First-principles data

We ran PBEsol+D3(BJ) on Sr2Ca2MgIn3 [R3m] and found that its average DOS within approximately ±0.4 eV of the Fermi level is 0.576 states/eV per atom.

When a neutral missing Ge atom in Ta3Ge2 [P4/mbm] (30-atom cell) is calculated with r2SCAN+D3(BJ)-ATM, the average DOS within approximately ±0.4 eV of the Fermi level is 0.422 states/eV per atom.

When a neutral native C interstitial in SnSi4C2Ge3 [Cm] (30-atom cell) is calculated with DFT (r2SCAN), the average DOS within approximately ±0.4 eV of the Fermi level is 0.131 states/eV per atom.

When a neutral missing Pt atom in Ti3Pt2PdZnIn2 [Amm2] (27-atom cell) is calculated with hybrid DFT (HSE06), the average DOS within approximately ±0.4 eV of the Fermi level is 0.540 states/eV per atom.